Computed values

crystal; symmetry; case; functional; remark; result; observed
Al2 Mo5 W1; P-4m2; Mn_W, 1 in 4; DFT (LDA); doubtful: it includes the strain energy of another functional's geometry; substitution energy E_sub 0.3 eV; -
As1 La2 Pd2 Si1; P-6m2; -; r²SCAN+SOC; -; electronic DOS in a window of about ±0.2 eV centered on the Fermi energy 0.492 states/eV per atom; -
Ba2 Cu1 Li1 P2(11-20) slab; P-6m2; 6.4 Å film; r²SCAN+D3(BJ); -; electron affinity (EA) 2.3 eV; -
Pt5 S1 Se8 Te1; P3m1; neutral V_Pt (site 1 of 5), 45-atom cell; optB88-vdW; -; electronic DOS in a window of about ±0.4 eV centered on the Fermi energy 0.310 states/eV per atom; -
Ba3Sc2TaO9; P-3m1; neutral Ba vacancy (site 2 of 2), 30-atom cell, from the pure elements; WC; doubtful: it includes the strain energy of another functional's geometry; ΔE_f 9.8 eV; -
Mg3 S1 Se2; Immm; -; PET-OMAD-S (machine-learned potential); -; formation energy from the elements -1.3 eV atom⁻¹; -
Pb1 Se1; Immm; -; rev-vdW-DF2; -; "crystal density 8.084 g/cm³; average nearest-neighbor distance 3.079 Å; average distance between Pb and its 3 nearest neighbours 3.082 Å"; Pb1 Se1 (clausthalite, cubic, Fm-3m): density 8.1 g/cm³ (single crystal)
Ti3InAl2; P4/mmm; -; PET-MAD-S 1.6 (machine-learned potential); without LO-TO splitting; highest phonon wavenumber at q = 0 (without LO–TO splitting) 325 1/cm; -
Al4 Au1 Sc5; P4/mmm; -; DFT (LDA); doubtful: it includes the strain energy of another functional's geometry; formation energy from the elements -0.5 eV atom⁻¹; -
Ba1 Cu1 Ga2(110) slab; Cmcm; 7.8 Å film; DFT-PBEsol; -; surface energy γ 1.0 J/m^2; -
TaMn4Al3; P4/mmm; -; DFT (r2SCAN); -; atomic volume 14 A^3/atom; -
Pb2 S1 Se2 Sn1; P-3m1; Ag_Sn, 1 in 4; hybrid DFT (HSE06); -; calculated E_gap (HOMO-LUMO) 0.000 eV; -
Sr2Ag4SbAs3; P-4m2; neutral Sb interstitial, 30-atom cell, from the pure elements; OFR2; doubtful: it includes the strain energy of another functional's geometry; ΔE_f 1.5 eV; -
Ca1 Cu1 F5; P-1; Eu_Ca, 1 in 4; DFT-PBEsol; "not the ground state; doubtful: the cells may be in different spin or electronic states, so their differences needn't come from the stated change"; net μ_spin per cell 12.24 μB; -
Br2 I2 Zr1; C2/c; -; HSE06+D3; -; "lattice parameter along the a axis 13.56 Å; b lattice parameter 8.170 Å; c-axis lattice parameter 7.087 Å; crystal density 4.271 g/cm³; average nearest-neighbor distance 2.635 Å; ∠(a, c) of the conventional cell 91.09 degrees"; -
As1 Ca2 Mg1 P1; Cmc21; neutral As_P, 30-atom cell; DFT (r2SCAN); -; "calculated largest eigenvalue gap in the neighborhood of the Fermi level 1.700 eV; calculated E_gap (HOMO-LUMO) 1.700 eV"; -